When an isolated pair of neutral Ba and Hg atoms (lowest electronic state found, relative to the separate atoms) is calculated with scalar-relativistic Hartree-Fock (remark: not checked against measurements), the potential energy of interaction with the atoms 0.9 Å apart is 595.9 eV, the potential energy of interaction with the atoms 1 Å apart is 377.8 eV, the potential energy of interaction with the atoms 1.1 Å apart is 242.5 eV, the potential energy of interaction with the atoms 1.2 Å apart is 158.7 eV, the potential energy of interaction with the atoms 1.3 Å apart is 106.1 eV and the potential energy of interaction with the atoms 1.4 Å apart is 72.28 eV.